## Si(110) surface with its remaining dangling bonds terminated by H, reaction Si3H8(g) → Si2H5* + SiH3* (dissociative adsorption) at two top atoms that surface each other across a trough (bare Si and bare Si), cell cross-section 1.25 nm² parallel to the surface
r2SCAN+rVV10 results
d(Si–Si) in the product, shorter of two new bonds: 2.36 angstrom
newly formed Si–Si bond length in the product (longer of two): 2.36 angstrom